[mBEEF] rhombohedral AgBiO2 [R-3m]: calculated band gap E_g = 1.2 eV